A (001)-oriented surface of Ni2TlP2 (I4/mmm) was studied in learned potential, on a structure that it relaxed and DFT didn't, where its adsorption energy of C by a learned potential, on a structure that it relaxed and DFT didn't equals 3.32 eV, its adsorption energy of CH3 by a learned potential, on a structure that it relaxed and DFT didn't equals 1.09 eV and its adsorption energy of C less that of CH3 by a learned potential, on a structure that it relaxed and DFT didn't equals 2.23 eV.